DFT results

We ran r²SCAN+rVV10 on a surface Pt atom (bonded to H and 9 Pt; 0.1 Å above the adsorbate-free surface's top heavy atom; one of 3 alike) beside the adsorbed product of the step NH3 → NH2* + H* (NH3 dissociates at a bond to H) on pristine platinum (111) substrate (coverage 0.94 per nm²) (remark: the program warned about the relaxation's electronic state; the product may have lower forms) and found that its Pt–H bond length is 1.84 angstrom, its min. Pt-Pt bond distance is 2.73 angstrom and its maximum Pt–Pt bond length is 2.85 angstrom.